First-principles data

| formula | symmetry | system | theory | remark | result | measured |
|---|---|---|---|---|---|---|
| 1T-TiTe2 | P-3m1 | - | LDA (VWN) | - | density of electronic states g(E) within roughly 0.2 eV on either side of the Fermi level 0.488 states/eV per atom; average vF 4.536 10⁵ m/s | - |
| Mn2Sb | P4/nmm | - | DFT-PBEsol | not the ground state | density of electronic states g(E) within roughly 0.2 eV on either side of the Fermi level 0.908 states/eV per atom; spin polarization near the Fermi level -11.11 %; largest local spin magnetic moment μ_spin 2.905 μ_B | ordered moment 2.13 μB (Cu2Sb type, for Mn, site M(I)) |
| rhombohedral N5 Nb3 Ti2 | R3̄m | ε_biax = -1% in the (112̄0) plane | DFT-PBE | - | density of electronic states g(E) within roughly 0.2 eV on either side of the Fermi level 0.444 states/eV per atom; energy relative to the unstrained structure 3.599 meV atom⁻¹; avg. in-plane stress (+ = tension) -5.639 GPa | - |
| cubic As1 Ba2 S6 Sb1 | Fm3̄m | - | DFT-PBE | - | density of electronic states g(E) within roughly 0.2 eV on either side of the Fermi level 0.422 states/eV per atom | - |